Calculated properties

[r2SCAN with a full core hole] amorphous In-Zn oxide (In:Zn = 1:3), O atom (neighbours Zn at 1.93 Å (which has 4 O), In at 2.07 Å (6 O), In at 2.12 Å (6 O)), defect-free, quenched sample 5, 1 eV broadening, energy scale calibrated to ZnO's measured peak (remark: not checked against measurements; a learned potential made the glass): O K-edge XANES peak height (absolute cross section, peak 1 of 5) = 0.97 Mb, O K-edge XAS peak cross-section (peak 2 of 5) = 0.73 Mb, O K-edge absorption cross section at the 3rd of 5 peaks = 0.58 Mb, cross section at the 4th of 5 maxima in the O K-edge XANES = 0.43 Mb, cross section at the 5th of 5 maxima in the O K-edge XANES = 0.37 Mb
[r2SCAN with a full core hole] amorphous InGaZnO4 of low density (5.24 g/cm³), O atom (neighbours Zn at 1.85 Å (which has 3 O), Ga at 1.88 Å (4 O), Zn at 2.00 Å (4 O), Zn at 2.09 Å (4 O)), defect-free, quenched sample 5, rearranged to a lower form, 1 eV broadening, energy scale calibrated to ZnO's measured peak (remark: not checked against measurements; a learned potential made the glass): O K-edge XANES peak height (absolute cross section, peak 1 of 2) = 1.21 Mb, O K-edge XAS peak cross-section (peak 2 of 2) = 0.48 Mb
[r2SCAN with a full core hole] amorphous In-Ga-Zn-O (In:Ga:Zn = 2:1:3), O atom (neighbours Ga at 1.86 Å (which has 4 O), Zn at 2.10 Å (4 O), Zn at 2.19 Å (4 O), In at 2.19 Å (5 O); 2.37 Å from the defect) at an O vacancy (charge 0; the missing O was bonded to 2 In, 1 Ga and 1 Zn; nearest metals In at 1.9 Å, In at 2.2 Å, Ga at 2.4 Å, Zn at 3.0 Å and Zn at 3.4 Å), 1 eV broadening, energy scale calibrated to ZnO's measured peak (remark: not checked against measurements; a learned potential made the glass; includes a lasting rearrangement of the glass): O K-edge XANES peak height (absolute cross section, peak 1 of 3) = 1.12 Mb, O K-edge XAS peak cross-section (peak 2 of 3) = 0.65 Mb, O K-edge absorption cross section at the 3rd of 3 peaks = 0.36 Mb
[r2SCAN with a full core hole] amorphous In-Ga-Zn-O (In:Ga:Zn = 2:1:2), O atom (of a hydroxyl; neighbours Ga at 2.00 Å (which has 5 O), In at 2.13 Å (5 O), In at 2.47 Å (5 O); H at 1.000 Å; 1.0 Å from the defect) at interstitial H (charge +1; as a hydroxyl; nearest metals Zn at 2.5 Å, Ga at 2.5 Å, Zn at 2.5 Å, In at 2.7 Å and In at 2.7 Å), 1 eV broadening, energy scale calibrated to ZnO's measured peak (remark: not checked against measurements; a learned potential made the glass; includes a lasting rearrangement of the glass): O K-edge XANES peak height (absolute cross section, peak 1 of 2) = 0.73 Mb, O K-edge XAS peak cross-section (peak 2 of 2) = 1.31 Mb
[r2SCAN with a full core hole] amorphous In-Ga-Zn-O (In:Ga:Zn = 1:4:1), O atom (neighbours Ga at 1.85 Å (which has 5 O), Ga at 1.93 Å (5 O), In at 2.11 Å (5 O)), defect-free, quenched sample 7, 1 eV broadening, energy scale calibrated to ZnO's measured peak (remark: not checked against measurements; a learned potential made the glass): O K-edge XANES peak height (absolute cross section, peak 1 of 3) = 1.13 Mb, O K-edge XAS peak cross-section (peak 2 of 3) = 0.97 Mb, O K-edge absorption cross section at the 3rd of 3 peaks = 0.42 Mb
[r2SCAN with a full core hole] amorphous In-Ga-Zn-O (In:Ga:Zn = 3:2:1), O atom (neighbours Ga at 1.88 Å (which has 6 O), In at 2.19 Å (6 O), In at 2.20 Å (6 O)), defect-free, quenched sample 5, 1 eV broadening, energy scale calibrated to ZnO's measured peak (remark: not checked against measurements; a learned potential made the glass): O K-edge XANES peak height (absolute cross section, peak 1 of 2) = 1.07 Mb, O K-edge XAS peak cross-section (peak 2 of 2) = 0.94 Mb
[LAK with a full core hole on r2SCAN geometries] amorphous Ga2O3 (a-Ga2O3), O atom (neighbours Ga at 1.86 Å (which has 5 O), Ga at 1.88 Å (4 O), Ga at 2.01 Å (4 O); 2.1 Å from the defect) at an O vacancy (charge +2; the missing O was bonded to 3 Ga; nearest metals Ga at 1.9 Å, Ga at 2.2 Å, Ga at 2.9 Å, Ga at 3.0 Å and Ga at 3.2 Å), 1 eV broadening, energy scale calibrated to ZnO's measured peak (remark: not checked against measurements; a learned potential made the glass; includes a lasting rearrangement of the glass): O K-edge XANES peak height (absolute cross section, peak 1 of 4) = 1.39 Mb, O K-edge XAS peak cross-section (peak 2 of 4) = 0.72 Mb, O K-edge absorption cross section at the 3rd of 4 peaks = 0.55 Mb, cross section at the 4th of 4 maxima in the O K-edge XANES = 0.59 Mb
[r2SCAN with a full core hole] amorphous indium-gallium oxide (1:2 In:Ga), O atom (neighbours Ga at 1.82 Å (which has 4 O), Ga at 1.84 Å (4 O), In at 2.52 Å (6 O)), defect-free, quenched sample 7, 1 eV broadening, energy scale calibrated to ZnO's measured peak (remark: not checked against measurements; a learned potential made the glass): O K-edge XANES peak height (absolute cross section, peak 1 of 2) = 0.93 Mb, O K-edge XAS peak cross-section (peak 2 of 2) = 1.20 Mb
[r2SCAN with half a core hole] amorphous gallium-zinc oxide (5:1 Ga:Zn), O atom (neighbours Ga at 1.84 Å (which has 4 O), Ga at 1.88 Å (5 O), Ga at 1.93 Å (5 O)), defect-free, quenched sample 8, 1 eV broadening, energy scale calibrated to ZnO's measured peak (remark: not checked against measurements; a learned potential made the glass): O K-edge XANES peak height (absolute cross section, peak 1 of 2) = 1.05 Mb, O K-edge XAS peak cross-section (peak 2 of 2) = 1.04 Mb
[LAK with a full core hole on r2SCAN geometries] amorphous indium-gallium oxide (1:5 In:Ga), O atom (neighbours Ga at 1.88 Å (which has 4 O), Ga at 1.91 Å (5 O), Ga at 2.07 Å (5 O)), defect-free, quenched sample 3, 1 eV broadening, energy scale calibrated to ZnO's measured peak (remark: not checked against measurements; a learned potential made the glass): O K-edge XANES peak height (absolute cross section, peak 1 of 3) = 1.36 Mb, O K-edge XAS peak cross-section (peak 2 of 3) = 0.71 Mb, O K-edge absorption cross section at the 3rd of 3 peaks = 0.41 Mb
[LAK with a full core hole on r2SCAN geometries] amorphous In-Ga-Zn oxide (In:Ga:Zn = 1:3:6), O atom (neighbours Ga at 1.80 Å (which has 4 O), Zn at 1.94 Å (4 O), Zn at 1.99 Å (4 O)), defect-free, quenched sample 7, 1 eV broadening, energy scale calibrated to ZnO's measured peak (remark: not checked against measurements; a learned potential made the glass): O K-edge XANES peak height (absolute cross section, peak 1 of 2) = 1.10 Mb, O K-edge XAS peak cross-section (peak 2 of 2) = 0.42 Mb
[r2SCAN with half a core hole] amorphous indium-gallium oxide (1:1 In:Ga), O atom (neighbours Ga at 1.83 Å (which has 4 O), Ga at 1.90 Å (4 O), In at 2.13 Å (6 O)), defect-free, quenched sample 6, 1 eV broadening, energy scale calibrated to ZnO's measured peak (remark: not checked against measurements; a learned potential made the glass): O K-edge XANES peak height (absolute cross section, peak 1 of 2) = 1.30 Mb, O K-edge XAS peak cross-section (peak 2 of 2) = 0.59 Mb
[r2SCAN with half a core hole] amorphous In2O3 (a-In2O3), O atom (neighbours In at 2.10 Å (which has 5 O), In at 2.20 Å (5 O), In at 2.22 Å (6 O), In at 2.23 Å (6 O)), defect-free, quenched sample 7, 1 eV broadening, energy scale calibrated to ZnO's measured peak (remark: not checked against measurements; a learned potential made the glass): O K-edge XANES peak height (absolute cross section, peak 1 of 3) = 0.84 Mb, O K-edge XAS peak cross-section (peak 2 of 3) = 1.25 Mb, O K-edge absorption cross section at the 3rd of 3 peaks = 0.63 Mb
[r2SCAN with half a core hole] amorphous In-Ga-Zn oxide (In:Ga:Zn = 4:1:1), O atom (neighbours In at 2.06 Å (which has 6 O), In at 2.06 Å (5 O), In at 2.20 Å (6 O)), defect-free, quenched sample 5, 1 eV broadening, energy scale calibrated to ZnO's measured peak (remark: not checked against measurements; a learned potential made the glass): O K-edge XANES peak height (absolute cross section, peak 1 of 2) = 1.11 Mb, O K-edge XAS peak cross-section (peak 2 of 2) = 1.00 Mb
[r2SCAN with a full core hole] amorphous indium-gallium oxide (2:1 In:Ga), O atom (neighbours Ga at 2.13 Å (which has 6 O), In at 2.14 Å (6 O), In at 2.18 Å (7 O), In at 2.23 Å (6 O)), defect-free, quenched sample 2, 1 eV broadening, energy scale calibrated to ZnO's measured peak (remark: not checked against measurements; a learned potential made the glass): O K-edge XANES peak height (absolute cross section, peak 1 of 3) = 1.02 Mb, O K-edge XAS peak cross-section (peak 2 of 3) = 0.91 Mb, O K-edge absorption cross section at the 3rd of 3 peaks = 0.84 Mb
[r2SCAN with half a core hole] amorphous In-Ga-Zn-O (In:Ga:Zn = 5:1:3), O atom (neighbours Zn at 1.90 Å (which has 4 O), Zn at 1.94 Å (4 O), Zn at 1.95 Å (4 O), In at 2.64 Å (6 O)), defect-free, quenched sample 6, 1 eV broadening, energy scale calibrated to ZnO's measured peak (remark: not checked against measurements; a learned potential made the glass): O K-edge XANES peak height (absolute cross section, peak 1 of 3) = 1.00 Mb, O K-edge XAS peak cross-section (peak 2 of 3) = 1.05 Mb, O K-edge absorption cross section at the 3rd of 3 peaks = 0.49 Mb
[r2SCAN with half a core hole] amorphous In-Zn oxide (In:Zn = 5:1), O atom (neighbours In at 2.17 Å (which has 6 O), In at 2.19 Å (5 O), In at 2.25 Å (5 O), In at 2.41 Å (6 O); 1.79 Å from the defect) at an O vacancy (charge +2; the missing O was bonded to 4 In; nearest metals In at 2.1 Å, In at 2.2 Å, In at 2.3 Å, In at 2.3 Å and In at 3.4 Å), 1 eV broadening, energy scale calibrated to ZnO's measured peak (remark: not checked against measurements; a learned potential made the glass; includes a lasting rearrangement of the glass): O K-edge XANES peak height (absolute cross section, peak 1 of 3) = 1.38 Mb, O K-edge XAS peak cross-section (peak 2 of 3) = 0.88 Mb, O K-edge absorption cross section at the 3rd of 3 peaks = 0.37 Mb
[LAK with a full core hole on r2SCAN geometries] amorphous indium-zinc oxide (1:5 In:Zn), O atom (neighbours Zn at 1.97 Å (which has 4 O), Zn at 1.98 Å (4 O), Zn at 1.99 Å (4 O), In at 2.10 Å (5 O); 3.58 Å from the defect) at an O vacancy (charge +2; the missing O was bonded to 1 In and 2 Zn; nearest metals In at 2.1 Å, Zn at 2.3 Å, Zn at 2.4 Å, Zn at 3.1 Å and Zn at 3.1 Å), 1 eV broadening, energy scale calibrated to ZnO's measured peak (remark: not checked against measurements; a learned potential made the glass): O K-edge XANES peak height (absolute cross section, peak 1 of 2) = 0.75 Mb, O K-edge XAS peak cross-section (peak 2 of 2) = 1.21 Mb
[r2SCAN with half a core hole] amorphous Ga-Zn oxide (Ga:Zn = 1:5), O atom (of a hydroxyl; neighbours Zn at 2.01 Å (which has 4 O), Zn at 2.09 Å (4 O), Zn at 2.18 Å (4 O); H at 0.969 Å; 0.97 Å from the defect) at interstitial H (charge +1; as a hydroxyl; nearest metals Zn at 2.6 Å, Zn at 2.7 Å, Zn at 2.8 Å, Zn at 3.0 Å and Zn at 3.0 Å), 1 eV broadening, energy scale calibrated to ZnO's measured peak (remark: not checked against measurements; a learned potential made the glass; includes a lasting rearrangement of the glass): O K-edge XANES peak height (absolute cross section, peak 1 of 2) = 1.44 Mb, O K-edge XAS peak cross-section (peak 2 of 2) = 0.53 Mb
[r2SCAN with a full core hole] amorphous In-Zn oxide (In:Zn = 1:2), O atom (neighbours Zn at 1.95 Å (which has 4 O), Zn at 2.03 Å (4 O), Zn at 2.06 Å (4 O), In at 2.18 Å (6 O)), defect-free, quenched sample 6, 1 eV broadening, energy scale calibrated to ZnO's measured peak (remark: not checked against measurements; a learned potential made the glass): O K-edge XANES peak height (absolute cross section, peak 1 of 3) = 1.20 Mb, O K-edge XAS peak cross-section (peak 2 of 3) = 0.86 Mb, O K-edge absorption cross section at the 3rd of 3 peaks = 0.37 Mb
[r2SCAN with half a core hole] amorphous gallium-zinc oxide (1:1 Ga:Zn), mean spectrum of 8 random O atoms, defect-free, quenched sample 8, 1 eV broadening, energy scale calibrated to ZnO's measured peak (remark: not checked against measurements; a learned potential made the glass): O K-edge peak absorption cross section (single peak) = 1.23 Mb